CCSD(T)//ωB97X-D3(BJ) run on vapor-phase conversion of GeCl4 and Si2H6 into GeHCl3 and SiH3SiH2Cl by exchange of ligands (remark: not checked against measurements) finished: reaction enthalpy at 298 K = -25.4 kJ/mol
CCSD(T)//ωB97X-D3(BJ) run on InF2 + CH3F abstraction channel of the gas-phase InF3 + CH3 reaction finished: reaction enthalpy at 298 K = -23.9 kJ/mol
PBE0-D3(BJ)//ωB97X-D3(BJ) run on the gas-phase protolysis MoO2I2 + N2H4 → MoO2(NH2NH)I + HI (remark: the same calculation in ωB97M-V missed its lab check on transition metals' reaction enthalpies) finished: reaction enthalpy at 298 K = 17.8 kJ/mol
PW6B95-D3(BJ)//ωB97X-D3(BJ) run on the gas-phase ligand exchange MoCl4 + Al(N(CH3)2)3 → Mo(N(CH3)2)Cl3 + Al(N(CH3)2)2Cl (remark: not checked against measurements) finished: reaction enthalpy at 298 K = -67.6 kJ/mol
CCSD(T)//PBE0-D3(BJ) run on gas-phase reaction SnI4 + NH3 → SnI3(NH2) + HI (remark: not checked against measurements) finished: reaction enthalpy at 298 K = 98.3 kJ/mol
ωB97M-V//PBE0-D3(BJ) run on the gas-phase reaction TaCp(CO)4 → Ta(CO)4 + Cp (remark: not checked against measurements) finished: reaction enthalpy at 298 K = 525.0 kJ/mol
ωB97M-V//PBE0-D3(BJ) run on gas-phase reaction WHCl5 → WCl4 + HCl (remark: not checked against measurements) finished: reaction enthalpy at 298 K = -46.9 kJ/mol, Gibbs energy of reaction at 298 K and 1 bar = -91 kJ/mol, Gibbs energy of reaction at 500 K and 1 bar = -120 kJ/mol, Gibbs energy of reaction at 700 K and 1 bar = -148 kJ/mol
r²SCAN-D4//PBE0-D3(BJ) run on gas-phase reaction AlH3(NEtMe2) + NH3 → AlH2(NH2)(NEtMe2) + H2 (remark: not checked against measurements) finished: reaction enthalpy at 298 K = -68.6 kJ/mol
CCSD(T)//PBE0-D3(BJ) run on gas-phase reaction BCl2(NiPr2) → BHCl2 + iPrN=CMe2 (remark: not checked against measurements) finished: reaction enthalpy at 298 K = 192.7 kJ/mol
PBE0-D3(BJ) run on gas-phase reaction Hf(N(CH3)2)3Cp → Hf(N(CH3)2)3 + Cp (remark: not checked against measurements) finished: reaction enthalpy at 298 K = 406.7 kJ/mol, reaction entropy at 298 K and 1 bar = 214 J/(mol K)
optB88-vdW//PBE0-D3(BJ) run on the gas-phase reaction SiH3N(CH3)2 → SiHN(CH3)2 + H2 (remark: not checked against measurements) finished: reaction enthalpy at 298 K = 131.6 kJ/mol
CCSD(T)//ωB97X-D3(BJ) run on vapor-phase conversion of MoO2I2 and AlH(CH3)2 into MoH(O)2I and Al(CH3)2I by exchange of ligands (remark: not checked against measurements) finished: reaction enthalpy at 298 K = -22.5 kJ/mol